First-principles data

r²SCAN+U predicts that K2CeNb5O15 (P4/mbm) has a hole effective density of states (Nv) at 300 K of 9.4e+20 cm⁻³, an energy separation to the next valence band of the same spin of 0.00 eV and an energy spacing ΔE between the α- and β-spin valence-band tops of 1.86 eV.